Simulation summary

diamond-cubic germanium (Fd-3m), Ga_Ge-N_Ge associate, most stable geometry for each charge state
functional: HSE06
lowest principal value of the elastic dipole tensor for q = -1, EF = E_VBM (positive = expansive): -11.7 eV
intermediate principal double-force moment of the defect (elastic dipole, positive = expansive), charge -1, Fermi level at the top of the valence band: -9.3 eV
largest elastic dipole eigenvalue at charge -1, Fermi energy at the valence-band maximum (positive if the lattice expands): -9.3 eV

monoclinic hafnium oxide, C_O-La_Hf associate, most stable geometry for each charge state
functional: DD-r²SCAN
remark: the supercell may bias an open shell's anisotropy; not checked against measurements
lowest principal value of the force dipole tensor at defect charge q = 0 (positive when it dilates the crystal): 16.7 eV
second-largest principal component of the elastic dipole tensor for charge state 0 (positive if the defect expands the lattice): 24.5 eV
largest principal value of the elastic dipole tensor in charge state 0 (positive for lattice expansion): 33.5 eV

zinc-blende GaAs (F-43m), Ga on As's site next to Te on As's site, in its lowest form at each charge
functional: HSE06
lowest principal value of the force dipole tensor at defect charge q = 0 (positive when it dilates the crystal): 4.1 eV
second-largest principal component of the elastic dipole tensor for charge state 0 (positive if the defect expands the lattice): 9.7 eV
largest principal value of the elastic dipole tensor in charge state 0 (positive for lattice expansion): 10.1 eV

4H-silicon carbide, O_C-Si_C associate, most stable geometry for each charge state
functional: HSE06
remark: not checked against measurements
lowest principal value of the force dipole tensor at defect charge q = 0 (positive when it dilates the crystal): 8.8 eV
second-largest principal component of the elastic dipole tensor for charge state 0 (positive if the defect expands the lattice): 24.6 eV
largest principal value of the elastic dipole tensor in charge state 0 (positive for lattice expansion): 39.8 eV

α-Al2O3 (R-3c), Mg on Al's site next to Zr on Al's site, in its lowest form at each charge
functional: HSEsol
remark: not checked against measurements
lowest principal value of the force dipole tensor at defect charge q = 0 (positive when it dilates the crystal): 19.9 eV
second-largest principal component of the elastic dipole tensor for charge state 0 (positive if the defect expands the lattice): 23.7 eV
largest principal value of the elastic dipole tensor in charge state 0 (positive for lattice expansion): 25.9 eV

wurtzite gallium nitride (P63mc), Sc_Ga-Be_i associate, most stable geometry for each charge state
functional: HSE06
remark: not checked against measurements
lowest principal value of the elastic dipole tensor for q = +2, EF = E_VBM (positive = expansive): 13.1 eV
intermediate principal double-force moment of the defect (elastic dipole, positive = expansive), charge +2, Fermi level at the top of the valence band: 15.0 eV
largest elastic dipole eigenvalue at charge +2, Fermi energy at the valence-band maximum (positive if the lattice expands): 18.0 eV

carbon (Fd-3m), S_C-V_C associate, ground-state configuration along the migration path
functional: PBEsol
remark: the same calculation in r2SCAN missed its lab check
lowest principal value of the force dipole tensor at defect charge q = 0 (positive when it dilates the crystal): -26.9 eV
second-largest principal component of the elastic dipole tensor for charge state 0 (positive if the defect expands the lattice): 18.7 eV
largest principal value of the elastic dipole tensor in charge state 0 (positive for lattice expansion): 18.7 eV

MgO (Fm-3m), Al on Mg's site next to a vacancy of Mg, in its lowest form at each charge
functional: HSEsol
remark: not checked against measurements
lowest principal value of the elastic dipole tensor for q = -1, EF = E_VBM (positive = expansive): -4.1 eV
intermediate principal double-force moment of the defect (elastic dipole, positive = expansive), charge -1, Fermi level at the top of the valence band: -1.8 eV
largest elastic dipole eigenvalue at charge -1, Fermi energy at the valence-band maximum (positive if the lattice expands): -1.5 eV

rutile germanium dioxide, Ir_Ge, most stable geometry for each charge state
functional: DD-r²SCAN
remark: the supercell may bias an open shell's anisotropy; not checked against measurements
lowest principal value of the force dipole tensor at defect charge q = 0 (positive when it dilates the crystal): 5.8 eV
second-largest principal component of the elastic dipole tensor for charge state 0 (positive if the defect expands the lattice): 7.4 eV
largest principal value of the elastic dipole tensor in charge state 0 (positive for lattice expansion): 15.1 eV

alpha-beryllium oxide, S_i, ground-state configuration along the migration path
functional: HSE06
remark: not checked against measurements
lowest principal value of the elastic dipole tensor for q = -2, EF = E_VBM (positive = expansive): 41.6 eV
intermediate principal double-force moment of the defect (elastic dipole, positive = expansive), charge -2, Fermi level at the top of the valence band: 42.6 eV
largest elastic dipole eigenvalue at charge -2, Fermi energy at the valence-band maximum (positive if the lattice expands): 50.1 eV

quartz (silica) (P3221), C_Si-Zr_Si associate, most stable geometry for each charge state
functional: HSE06
remark: the supercell may bias an open shell's anisotropy; not checked against measurements
lowest principal value of the elastic dipole tensor for q = +1, EF = E_VBM (positive = expansive): 0.0 eV
intermediate principal double-force moment of the defect (elastic dipole, positive = expansive), charge +1, Fermi level at the top of the valence band: 4.0 eV
largest elastic dipole eigenvalue at charge +1, Fermi energy at the valence-band maximum (positive if the lattice expands): 6.0 eV

zinc blende ZnS (F-43m), Ag_Zn-V_S associate, most stable geometry for each charge state
functional: r2SCAN
remark: not checked against measurements
lowest principal value of the elastic dipole tensor for q = -1, EF = E_VBM (positive = expansive): -13.6 eV
intermediate principal double-force moment of the defect (elastic dipole, positive = expansive), charge -1, Fermi level at the top of the valence band: -10.9 eV
largest elastic dipole eigenvalue at charge -1, Fermi energy at the valence-band maximum (positive if the lattice expands): -10.9 eV

HfZrO4 (Pc), La on Zr's site next to Y on Hf's site, an ordered alloy, in its lowest form at each charge
functional: HSE06
remark: the pair may not be bound; not checked against measurements
lowest principal value of the elastic dipole tensor for q = -2, EF = E_VBM (positive = expansive): 21.7 eV
intermediate principal double-force moment of the defect (elastic dipole, positive = expansive), charge -2, Fermi level at the top of the valence band: 28.6 eV
largest elastic dipole eigenvalue at charge -2, Fermi energy at the valence-band maximum (positive if the lattice expands): 39.1 eV

sinoite (disilicon dinitride oxide), N_O-V_O associate, most stable geometry for each charge state
functional: DD-r²SCAN
remark: not checked against measurements
lowest principal value of the elastic dipole tensor for q = -1, EF = E_VBM (positive = expansive): -8.8 eV
intermediate principal double-force moment of the defect (elastic dipole, positive = expansive), charge -1, Fermi level at the top of the valence band: -5.3 eV
largest elastic dipole eigenvalue at charge -1, Fermi energy at the valence-band maximum (positive if the lattice expands): -0.6 eV

wurtzite AlN (P63mc), Ca on Al's site next to Zr on Al's site, in its lowest form at each charge
functional: HSE06
remark: not checked against measurements
lowest principal value of the elastic dipole tensor for q = -1, EF = E_VBM (positive = expansive): 13.2 eV
intermediate principal double-force moment of the defect (elastic dipole, positive = expansive), charge -1, Fermi level at the top of the valence band: 37.1 eV
largest elastic dipole eigenvalue at charge -1, Fermi energy at the valence-band maximum (positive if the lattice expands): 39.9 eV

C-type yttrium oxide, Bi_Y, most stable geometry for each charge state
functional: HSE06
remark: not checked against measurements
lowest principal value of the elastic dipole tensor for q = -2, EF = E_VBM (positive = expansive): 13.8 eV
intermediate principal double-force moment of the defect (elastic dipole, positive = expansive), charge -2, Fermi level at the top of the valence band: 16.0 eV
largest elastic dipole eigenvalue at charge -2, Fermi energy at the valence-band maximum (positive if the lattice expands): 17.0 eV